Relaxed structures from a DFT study of Zn on Hf's site near the interface of amorphous HfO2 on amorphous InGa3Zn2O8

They can include metastable forms and reference structures, such as a clean host or a free molecule. Learned potentials proposed many of the starting structures, and made any amorphous part.

A periodic cell (Ga30Hf39In10O160Zn21, charge -1, net moment 1 μB), relaxed in HSE06:
260
Lattice="11 0 0 0 11 0 0 0 25.96" pbc="T T T"
O 6.249 8.429 0.029
Ga 0.823 4.841 0.206
O 0.606 1.34 0.377
Ga 1.797 9.338 0.562
O 4.484 5.771 0.733
O 4.285 10.992 0.659
O 0.533 8.03 0.815
O 3.44 8.47 0.921
Zn 4.756 1.898 0.988
O 10.25 5.827 0.962
In 9.706 2.441 1.087
O 7.698 9.979 1.322
Zn 7.267 0.862 1.7
O 1.821 5.517 1.666
O 7.173 5.86 1.723
Zn 7.087 7.976 1.781
In 9.78 9.834 1.823
O 1.026 10.367 1.918
Ga 1.393 1.306 2.119
O 6.228 2.598 2.141
Ga 4.514 9.777 2.086
O 3.148 2.036 2.168
Zn 5.761 4.554 2.187
Ga 0.513 6.776 2.27
O 9.048 7.809 2.306
O 0.593 3.051 2.364
O 9.359 0.868 2.456
O 8.884 3.719 2.544
Ga 8.897 5.6 2.531
In 3.471 6.777 2.458
Zn 2.633 3.856 2.678
O 5.242 8.087 2.851
O 5.771 0.053 2.99
O 1.715 7.859 3.148
O 4.234 4.921 3.355
O 3.337 10.175 3.439
O 10.596 5.796 3.547
Zn 7.594 2.81 3.65
Zn 4.041 1.011 3.691
Ga 1.508 9.672 3.705
Ga 0.198 4.082 3.88
O 1.195 0.766 4.038
O 10.328 9.66 3.955
O 8.187 6.095 4.26
In 10.122 0.812 4.491
O 1.927 4.303 4.537
In 9.095 7.972 4.465
Ga 6.787 10.678 4.453
O 7.151 8.913 4.642
Ga 5.518 7.881 4.689
O 3.516 6.925 4.845
O 8.049 1.034 4.876
O 10.301 2.965 5.014
O 6.545 3.657 4.97
Ga 3.48 5.086 5.145
O 3.694 1.936 5.28
Ga 7.268 5.202 5.543
O 1.689 9.36 5.564
O 5.95 6.455 5.721
O 5.951 0.272 5.965
In 1.939 1.165 6.024
Zn 5.084 2.93 6.122
Ga 2.846 8.081 6.085
O 4.655 8.72 6.277
O 9.816 7.908 6.396
O 10.892 0.307 6.502
Zn 0.102 9.309 6.692
Ga 7.536 1.17 6.755
Ga 10.52 3.425 6.784
O 4.084 4.562 6.809
O 10.753 5.195 7.107
Ga 4.856 10.383 7.086
O 8.126 5.122 7.177
O 1.09 2.585 7.32
Zn 5.742 7.276 7.409
O 3.157 10.998 7.408
O 9.152 2.311 7.453
O 6.368 2.401 7.473
Ga 9.293 6.542 7.515
O 8.42 10.741 7.631
O 2.208 7.47 7.686
Ga 9.987 0.694 8.119
Zn 1.078 5.916 8.21
O 7.509 7.596 8.188
O 0.642 9.777 8.602
O 5.885 10.273 8.575
In 7.802 3.579 8.747
Ga 4.334 4.72 8.726
Ga 7.593 9.395 8.724
O 4.67 6.726 8.914
Zn 1.952 2.645 8.957
Ga 2.382 10.361 8.952
Zn 5.588 1.583 9.114
O 3.917 2.923 9.124
O 10.386 6.916 9.081
O 6.131 4.684 9.417
Ga 2.974 7.438 9.435
O 2.515 5.516 9.556
O 7.431 1.728 9.681
O 3.581 9.207 9.773
O 10.173 0.993 9.922
O 9.401 4.186 9.911
Ga 10.879 8.691 9.904
O 9.093 9.257 9.902
O 2.121 0.816 9.991
In 6.504 6.614 10.141
Ga 9.737 5.85 10.509
O 6.591 8.801 10.481
O 1.45 7.812 10.579
O 4.96 0.74 10.695
O 1.454 3.247 10.721
Ga 5.104 9.933 10.675
Ga 8.518 1.014 10.879
Zn 0.662 0.361 11.127
O 8.355 6.834 11.136
In 3.497 2.099 11.18
Ga 2.044 4.968 11.382
Ga 8.201 8.747 11.52
In 10.62 3.145 11.688
O 3.705 4.113 11.72
O 0.079 5.335 11.653
O 0.083 9.567 11.737
O 5.431 6.51 11.933
O 8.834 2.324 12.084
O 8.27 10.62 12.07
Ga 1.129 8.104 12.462
O 5.074 9.673 12.57
Ga 5.015 4.918 12.657
O 0.252 1.229 12.817
O 2.125 6.369 12.782
O 3.054 1.129 12.93
Zn 5.778 7.889 13.21
Zn 10.05 10.7 13.228
O 7.687 8.436 13.31
O 1.06 3.7 13.383
O 10.629 7.439 13.4
Zn 7.912 3.157 13.453
O 6.14 3.757 13.465
Zn 3.569 10.323 13.587
Zn 6.891 10.342 13.655
O 9.34 4.536 13.793
Hf 0.102 5.496 13.825
O 2.205 8.724 13.927
Hf 1.745 1.99 14.155
O 4.173 5.248 14.32
Hf 3.075 6.899 14.64
Zn 9.062 7.673 14.561
O 8.481 0.079 14.7
O 4.902 7.763 14.929
O 10.838 10.373 15.042
O 5.324 1.887 15.211
O 8.669 2.445 15.268
O 1.509 5.758 15.308
O 5.787 10.278 15.289
O 2.804 10.964 15.333
Hf 5.147 3.794 15.367
O 2.916 3.053 15.511
O 9.982 6.062 15.675
O 0.613 1.787 15.848
Hf 8.876 4.348 15.896
O 6.928 4.987 15.873
Hf 9.777 0.948 16.078
O 7.954 8.051 16.09
Hf 1.368 9.511 16.058
Hf 4.563 0.514 16.349
O 2.536 7.733 16.542
Hf 6.037 8.646 16.473
O 10.875 8.154 16.819
O 10.851 4.045 16.962
Hf 0.59 6.249 17.064
Hf 1.747 2.999 17.176
O 5.134 4.007 17.376
O 9.709 10.438 17.524
O 5.328 7.098 17.649
O 4.557 9.647 17.573
O 5.881 1.08 17.791
O 8.342 4.28 17.84
Hf 8.977 8.508 17.817
O 1.869 10.212 17.808
O 3.359 1.775 17.88
O 9.45 1.874 17.889
O 2.048 4.855 18.008
Hf 6.657 5.484 17.958
O 7.175 9.511 18.094
Hf 3.524 8.012 18.406
O 0.906 1.807 18.7
O 8.101 6.811 18.695
Hf 5.136 2.708 18.932
Hf 10.017 3.636 18.9
O 10.666 5.736 18.888
O 1.564 7.493 18.989
Hf 10.055 0.463 19.221
Hf 2.529 0.47 19.333
Hf 6.441 10.958 19.398
O 10.041 8.394 19.582
O 6.092 4.572 19.677
O 3.741 6.377 19.697
O 6.847 2.019 19.895
Hf 1.699 5.605 19.935
O 4.517 0.887 20.045
O 3.214 9.384 20.017
O 0.693 10.729 20.199
O 8.37 10.781 20.169
O 8.834 4.499 20.318
O 0.656 3.91 20.358
Hf 9.377 6.478 20.44
O 9.782 2.072 20.474
O 4.03 3.411 20.495
Hf 0.853 8.732 20.535
O 6.108 9.763 21.047
O 2.26 1.561 21.169
Hf 7.476 3.333 21.276
Hf 4.639 5.295 21.265
O 0.335 6.765 21.278
O 7.988 7.677 21.337
Hf 0.468 2.291 21.533
O 2.567 5.571 21.78
Hf 4.292 9.033 21.863
Hf 8.108 9.606 21.86
O 5.213 7.186 22.021
O 10.245 9.425 21.981
Hf 4.095 1.99 22.055
O 6.538 4.925 22.115
O 2.222 8.421 22.127
O 6.111 2.166 22.526
O 9.066 5.732 22.492
O 4.125 10.944 22.537
O 8.581 2.859 22.936
O 4.145 3.98 22.953
Hf 7.196 6.686 22.979
O 0.382 3.467 23.139
Hf 1.578 6.752 23.099
O 0.382 0.932 23.254
O 7.208 8.706 23.537
O 8.674 10.749 23.519
Hf 10.659 10.139 23.779
Hf 9.583 4.384 23.882
O 3.111 1.698 24.045
O 0.297 8.188 23.996
O 4.241 8.919 24.008
Hf 7.04 2.22 24.394
O 3.062 6.382 24.42
O 0.264 5.781 24.526
O 5.756 5.987 24.495
Hf 3.887 10.848 24.569
O 6.039 0.313 24.667
Hf 1.212 2.197 24.664
Hf 4.092 4.513 24.834
O 8.447 6.556 24.761
O 1.891 10.266 24.96
O 7.991 3.915 25.099
Hf 7.482 9.99 25.168
O 5.373 3.022 25.41
Hf 10.156 7.347 25.425
Hf 4.612 7.474 25.372
O 10.627 3.498 25.533
O 2.283 3.827 25.482
O 9.598 9.414 25.534
Zn 7.158 5.473 25.827
O 8.167 1.278 25.867

A periodic cell (Ga30Hf39In10O160Zn21, charge -2), relaxed in HSE06:
260
Lattice="11 0 0 0 11 0 0 0 25.96" pbc="T T T"
O 6.222 8.448 0.038
Ga 0.825 4.844 0.189
O 0.611 1.339 0.383
Ga 1.785 9.347 0.564
O 4.476 5.771 0.75
O 4.271 10.995 0.664
O 0.492 8.065 0.839
O 10.245 5.83 0.949
O 3.42 8.471 0.926
Zn 4.757 1.897 0.99
In 9.72 2.448 1.093
O 7.703 9.985 1.309
Zn 7.275 0.867 1.687
O 1.808 5.524 1.656
O 7.161 5.857 1.718
Zn 7.073 7.979 1.774
In 9.78 9.829 1.816
O 1.03 10.376 1.929
Ga 1.391 1.306 2.126
O 6.228 2.601 2.138
Ga 4.502 9.777 2.086
O 3.143 2.039 2.166
Zn 5.741 4.557 2.175
Ga 0.501 6.779 2.265
O 9.021 7.804 2.312
O 0.585 3.052 2.365
O 9.356 0.871 2.457
O 8.886 3.729 2.544
Ga 8.881 5.614 2.531
In 3.458 6.775 2.466
Zn 2.615 3.856 2.677
O 5.226 8.088 2.854
O 5.762 0.054 2.97
O 1.705 7.86 3.144
O 4.215 4.914 3.356
O 10.58 5.804 3.541
O 3.333 10.177 3.451
Zn 7.589 2.818 3.646
Zn 4.037 1.012 3.694
Ga 1.501 9.672 3.712
Ga 0.167 4.085 3.874
O 10.308 9.661 3.948
O 1.179 0.773 4.043
O 8.17 6.097 4.262
Ga 6.765 10.683 4.444
In 10.1 0.81 4.496
O 1.896 4.307 4.529
In 9.068 7.979 4.465
O 7.125 8.918 4.643
Ga 5.489 7.891 4.697
O 3.489 6.916 4.841
O 8.023 1.035 4.873
O 10.274 2.969 5.011
O 6.527 3.666 4.954
Ga 3.451 5.078 5.143
O 3.663 1.982 5.248
Ga 7.241 5.209 5.541
O 1.653 9.338 5.561
O 5.923 6.462 5.719
O 5.895 0.281 5.931
In 1.91 1.227 6.013
Zn 5.064 2.943 6.109
Ga 2.804 8.058 6.088
O 4.611 8.717 6.278
O 9.788 7.917 6.39
O 10.867 0.326 6.502
Zn 0.067 9.321 6.688
Ga 7.49 1.166 6.753
Ga 10.469 3.441 6.786
O 4.054 4.563 6.805
O 10.7 5.209 7.107
Ga 4.802 10.392 7.064
O 8.085 5.131 7.177
O 1.058 2.627 7.314
O 3.104 0.032 7.372
O 9.115 2.314 7.446
Zn 5.708 7.267 7.417
O 6.327 2.402 7.456
Ga 9.237 6.569 7.524
O 8.387 10.737 7.612
O 2.142 7.443 7.672
Ga 9.941 0.694 8.122
Zn 1.015 5.9 8.239
O 7.488 7.614 8.152
O 5.861 10.323 8.529
O 0.568 9.797 8.597
In 7.764 3.587 8.744
Ga 4.291 4.715 8.728
Ga 7.541 9.405 8.719
O 4.616 6.709 8.901
Ga 2.314 10.382 8.911
Zn 1.903 2.666 8.963
Zn 5.549 1.551 9.102
O 3.871 2.92 9.117
O 10.344 6.941 9.084
O 6.09 4.684 9.405
Ga 2.912 7.435 9.42
O 2.457 5.525 9.584
O 3.539 9.205 9.621
O 7.38 1.752 9.655
O 10.09 0.994 9.926
O 9.368 4.216 9.892
Ga 10.822 8.714 9.921
O 9.04 9.276 9.919
O 2.061 0.819 9.976
In 6.445 6.6 10.155
O 6.496 8.775 10.416
Ga 9.688 5.877 10.514
O 1.407 7.877 10.588
O 4.891 0.706 10.675
O 1.4 3.248 10.723
Ga 4.996 9.893 10.662
Ga 8.42 1.024 10.894
Zn 0.586 0.414 11.118
O 8.299 6.858 11.117
In 3.453 2.077 11.176
Ga 2.015 4.939 11.43
Ga 8.081 8.789 11.506
In 10.544 3.187 11.689
O 3.695 4.087 11.719
O 0.032 5.36 11.651
O 0.057 9.615 11.794
O 5.411 6.483 11.947
O 7.958 10.639 11.975
O 8.755 2.362 12.053
O 4.722 9.459 12.437
Ga 1.121 8.114 12.479
Ga 5.024 4.883 12.653
O 0.217 1.313 12.801
O 2.108 6.383 12.773
O 3.016 1.139 12.954
Zn 5.706 7.94 13.189
O 1.124 3.779 13.326
O 7.617 8.423 13.287
Zn 10.217 10.635 13.348
O 10.595 7.462 13.393
O 6.168 3.762 13.483
Zn 7.922 3.064 13.55
Zn 3.512 10.328 13.582
O 9.386 4.495 13.799
Hf 0.094 5.53 13.831
Zn 7.161 10.418 13.814
O 2.162 8.675 13.995
Hf 1.712 2.072 14.131
O 4.184 5.23 14.314
Zn 9.016 7.709 14.509
Hf 3.097 6.879 14.648
O 8.789 10.865 14.634
O 4.914 7.757 14.957
O 0.206 10.528 15.095
O 5.399 1.895 15.206
O 8.688 2.469 15.317
O 1.529 5.737 15.301
O 5.902 10.262 15.28
Hf 5.174 3.796 15.375
O 2.971 10.863 15.399
O 2.962 3.048 15.505
O 10.02 6.059 15.672
O 0.613 1.912 15.821
Hf 8.911 4.346 15.918
O 6.956 4.989 15.898
Hf 9.803 0.889 16.004
O 7.988 7.977 16.101
Hf 1.497 9.475 16.083
Hf 4.676 0.499 16.334
Hf 6.089 8.614 16.468
O 2.617 7.642 16.583
O 10.943 8.14 16.82
O 10.883 4.07 17.002
Hf 0.632 6.226 17.062
Hf 1.788 2.984 17.169
O 5.165 4.009 17.392
O 9.778 10.412 17.499
O 4.671 9.649 17.613
O 5.381 7.095 17.68
O 5.964 1.097 17.793
Hf 9.045 8.486 17.795
O 3.418 1.76 17.871
O 9.498 1.859 17.877
O 8.37 4.271 17.869
O 2.015 10.103 17.879
O 2.087 4.842 18.015
Hf 6.689 5.479 17.968
O 7.258 9.501 18.072
Hf 3.573 8.023 18.425
O 0.972 1.757 18.677
O 8.147 6.799 18.713
Hf 5.177 2.693 18.933
Hf 10.04 3.62 18.901
O 10.708 5.737 18.913
O 1.612 7.492 19.028
Hf 10.097 0.454 19.185
Hf 2.591 0.45 19.323
Hf 6.487 10.931 19.369
O 10.074 8.387 19.586
O 6.139 4.555 19.697
O 3.781 6.359 19.699
O 6.881 2.006 19.915
Hf 1.73 5.595 19.933
O 4.563 0.878 20.042
O 3.292 9.372 20.058
O 0.734 10.722 20.198
O 8.408 10.772 20.155
O 0.707 3.88 20.349
O 8.887 4.49 20.36
Hf 9.404 6.478 20.445
O 9.835 2.05 20.459
O 4.067 3.401 20.501
Hf 0.88 8.731 20.539
O 6.141 9.752 21.027
O 2.308 1.53 21.176
Hf 7.485 3.341 21.27
Hf 4.662 5.29 21.267
O 0.352 6.757 21.299
O 8.021 7.676 21.357
Hf 0.515 2.257 21.512
O 2.594 5.573 21.785
Hf 8.128 9.612 21.847
Hf 4.334 9.035 21.87
O 5.233 7.182 22.029
O 10.266 9.422 21.987
Hf 4.129 1.983 22.055
O 6.556 4.931 22.133
O 2.243 8.425 22.139
O 6.135 2.172 22.542
O 9.075 5.745 22.551
O 4.185 10.944 22.554
O 8.607 2.826 22.92
O 4.159 3.97 22.959
Hf 7.198 6.701 22.994
O 0.425 3.442 23.124
Hf 1.591 6.759 23.092
O 0.401 0.924 23.253
O 7.155 8.742 23.508
O 8.683 10.743 23.517
Hf 9.631 4.33 23.834
Hf 10.673 10.137 23.781
O 0.322 8.193 24.011
O 4.227 8.913 24.025
O 3.131 1.692 24.052
Hf 7.056 2.238 24.4
O 3.059 6.371 24.434
O 0.261 5.777 24.515
O 5.748 5.989 24.508
Hf 3.901 10.843 24.577
O 6.057 0.328 24.699
Hf 1.234 2.18 24.667
Hf 4.099 4.511 24.832
O 8.386 6.709 24.806
O 8.01 3.962 25.047
O 1.891 10.28 24.966
Hf 7.486 9.975 25.151
O 5.39 3.034 25.422
Hf 10.156 7.346 25.416
Hf 4.599 7.47 25.384
O 10.639 3.49 25.523
O 2.29 3.821 25.484
O 9.606 9.429 25.53
Zn 7.183 5.496 25.818
O 8.19 1.324 25.875

A periodic cell (Ga30Hf39In10O160Zn21, charge -2), relaxed in HSE06:
260
Lattice="11 0 0 0 11 0 0 0 25.96" pbc="T T T"
O 6.234 8.434 0.041
Ga 0.791 4.838 0.227
O 0.583 1.343 0.381
Ga 1.777 9.338 0.554
O 4.286 0.021 0.656
O 4.38 5.853 0.655
O 0.51 8.029 0.808
O 3.433 8.506 0.897
Zn 4.782 1.932 1.012
O 10.229 5.83 0.98
In 9.675 2.432 1.08
O 7.693 9.981 1.325
Zn 7.257 0.842 1.71
O 1.804 5.505 1.675
O 7.117 5.796 1.799
Zn 7.055 7.952 1.79
In 9.767 9.837 1.818
O 1.012 10.37 1.914
Ga 1.391 1.313 2.114
Ga 4.501 9.772 2.063
O 3.148 2.039 2.156
O 6.289 2.505 2.209
Ga 0.525 6.779 2.272
O 9.011 7.804 2.286
O 0.593 3.058 2.358
In 3.497 6.751 2.417
O 9.355 0.878 2.477
Ga 8.898 5.617 2.521
O 8.911 3.728 2.556
Zn 2.624 3.847 2.681
Zn 5.982 4.406 2.703
O 5.233 8.077 2.845
O 5.759 0.002 2.991
O 1.747 7.861 3.113
O 4.221 4.897 3.357
O 3.334 10.183 3.423
O 10.601 5.817 3.553
Zn 4.067 1.005 3.669
Zn 7.796 2.689 3.735
Ga 1.525 9.665 3.689
Ga 0.175 4.087 3.869
O 10.328 9.65 3.934
O 1.211 0.779 4.029
O 8.202 6.108 4.257
In 10.154 0.777 4.513
O 1.903 4.293 4.543
In 9.099 7.975 4.463
Ga 6.778 10.659 4.454
O 7.15 8.899 4.64
Ga 5.506 7.873 4.686
O 6.538 3.747 4.769
O 3.527 6.91 4.819
O 8.068 1.005 4.889
O 10.265 2.962 4.996
Ga 3.458 5.075 5.146
O 3.722 2.001 5.215
Ga 7.289 5.221 5.539
O 1.685 9.334 5.535
O 5.955 6.452 5.716
O 5.94 0.286 5.942
In 1.973 1.237 5.992
Zn 5.126 2.946 6.087
Ga 2.848 8.066 6.054
O 4.652 8.716 6.264
O 9.832 7.913 6.38
O 10.939 0.317 6.497
Zn 0.123 9.301 6.696
Ga 7.546 1.128 6.785
Ga 10.513 3.433 6.776
O 4.122 4.556 6.787
O 10.747 5.205 7.052
Ga 4.848 10.378 7.071
O 8.138 5.111 7.154
O 1.114 2.629 7.297
O 3.158 0.049 7.352
O 9.172 2.297 7.439
O 6.412 2.426 7.419
Zn 5.766 7.257 7.419
Ga 9.289 6.564 7.519
O 2.216 7.419 7.628
O 8.468 10.723 7.613
Ga 10.022 0.69 8.117
O 7.538 7.603 8.139
Zn 1.083 5.882 8.176
O 5.945 10.349 8.508
O 0.656 9.762 8.578
In 7.827 3.586 8.745
Ga 4.351 4.7 8.731
Ga 7.617 9.387 8.731
O 4.702 6.72 8.925
Ga 2.376 10.399 8.899
Zn 1.961 2.626 8.952
Zn 5.636 1.509 9.094
O 3.956 2.881 9.078
O 10.437 6.897 9.052
O 6.156 4.686 9.401
Ga 2.993 7.435 9.368
O 2.549 5.47 9.479
O 3.626 9.217 9.544
O 7.466 1.729 9.655
O 9.48 4.175 9.837
O 10.234 1.041 9.901
Ga 10.926 8.656 9.901
O 9.13 9.226 9.856
O 2.125 0.81 9.996
In 6.507 6.609 10.202
Ga 9.774 5.832 10.489
O 1.538 7.745 10.545
O 6.596 8.839 10.451
O 4.974 0.703 10.698
O 1.537 3.261 10.723
Ga 5.035 9.885 10.663
Ga 8.571 1.046 10.869
O 8.393 6.831 11.046
Zn 0.657 0.292 11.145
In 3.556 2.15 11.132
Ga 2.101 5.018 11.341
Ga 8.226 8.813 11.522
O 3.786 4.188 11.646
O 0.122 5.316 11.637
In 10.699 3.122 11.653
O 0.171 9.491 11.66
O 8.864 2.406 12.049
O 5.538 6.493 12.023
O 8.445 10.641 11.995
O 4.623 9.384 12.393
Ga 1.169 8.085 12.464
Ga 5.059 4.916 12.709
O 0.26 1.194 12.81
O 2.165 6.371 12.789
O 3.182 1.324 12.941
Zn 5.836 8.062 13.207
O 7.734 8.334 13.22
Zn 7.956 3.272 13.414
O 1.015 3.677 13.418
O 10.645 7.413 13.361
Zn 9.813 10.8 13.359
O 6.105 3.641 13.518
Zn 3.813 10.566 13.567
O 9.288 4.672 13.801
Hf 0.122 5.508 13.829
Hf 1.718 1.942 14.142
O 2.078 8.63 14.095
O 4.167 5.194 14.347
Zn 9.01 7.653 14.454
Hf 3.124 6.897 14.673
O 8.439 0.015 14.887
O 4.964 7.713 14.94
Zn 6.761 0.699 15.003
O 10.922 10.455 15.006
O 2.75 0.043 15.147
O 5.232 1.739 15.316
O 8.672 2.554 15.29
O 1.541 5.75 15.326
Hf 5.06 3.71 15.393
O 5.477 10.235 15.418
O 2.928 3.038 15.536
O 10.028 6.103 15.704
O 0.597 1.829 15.855
Hf 8.844 4.431 15.894
O 6.873 4.984 15.893
Hf 1.38 9.514 15.905
Hf 9.747 0.941 16.073
O 7.961 7.973 16.078
Hf 6.081 8.611 16.459
Hf 4.207 0.32 16.63
O 2.628 7.713 16.594
O 10.964 8.204 16.807
O 10.83 4.057 16.981
Hf 0.623 6.271 17.061
Hf 1.696 3.027 17.159
O 5.107 3.995 17.385
O 9.819 10.429 17.53
O 2.288 10.394 17.576
O 5.346 7.108 17.662
O 5.783 1.071 17.768
O 8.323 4.294 17.846
Hf 9.029 8.498 17.76
O 3.309 1.862 17.948
O 9.359 1.86 17.909
O 4.738 9.641 17.85
O 2.039 4.872 18.019
Hf 6.633 5.472 17.956
O 7.282 9.561 18.004
Hf 3.545 7.99 18.445
O 0.846 1.834 18.699
O 8.087 6.82 18.679
Hf 5.1 2.703 18.948
Hf 9.984 3.631 18.884
O 10.652 5.745 18.881
O 1.556 7.504 18.992
Hf 9.968 0.464 19.23
Hf 6.36 10.888 19.325
Hf 2.461 0.519 19.37
O 10.021 8.37 19.569
O 6.071 4.546 19.69
O 3.735 6.376 19.711
O 6.793 1.972 19.895
Hf 1.666 5.605 19.932
O 3.108 9.384 20.048
O 0.667 10.66 20.034
O 4.436 0.887 20.054
O 8.295 10.756 20.15
O 8.806 4.494 20.319
O 0.613 3.924 20.36
Hf 9.341 6.483 20.413
O 9.73 2.071 20.509
O 3.99 3.415 20.515
Hf 0.84 8.713 20.544
O 6.048 9.738 21.024
O 2.173 1.572 21.208
Hf 7.441 3.315 21.256
Hf 4.612 5.292 21.295
O 0.302 6.759 21.273
O 7.956 7.678 21.335
Hf 0.398 2.352 21.569
O 2.53 5.569 21.775
Hf 8.057 9.603 21.843
Hf 4.238 9.041 21.873
O 10.222 9.476 21.945
O 5.175 7.189 22.043
Hf 4.05 2.001 22.066
O 6.519 4.922 22.117
O 2.175 8.419 22.163
O 6.068 2.175 22.529
O 9.044 5.748 22.497
O 4.084 10.959 22.537
O 8.532 2.892 22.954
O 4.115 3.994 22.974
Hf 7.179 6.674 22.99
Hf 1.524 6.738 23.099
O 0.338 3.513 23.169
O 0.325 0.957 23.269
O 8.636 10.745 23.506
O 7.203 8.689 23.554
Hf 10.616 10.145 23.765
Hf 9.515 4.423 23.928
O 0.213 8.179 23.973
O 4.213 8.953 23.998
O 3.07 1.709 24.05
Hf 7.007 2.222 24.395
O 3.039 6.403 24.372
O 5.748 5.985 24.501
O 0.233 5.793 24.559
Hf 3.855 10.867 24.578
O 6.014 0.317 24.652
Hf 1.175 2.212 24.672
O 8.422 6.467 24.794
Hf 4.057 4.537 24.866
O 1.857 10.267 24.952
O 7.955 3.888 25.159
Hf 7.457 10.001 25.173
Hf 4.596 7.488 25.341
O 5.348 3.035 25.421
Hf 10.108 7.352 25.437
O 10.592 3.502 25.546
O 2.249 3.836 25.488
O 9.569 9.42 25.532
O 8.151 1.253 25.85
Zn 7.056 5.41 25.903
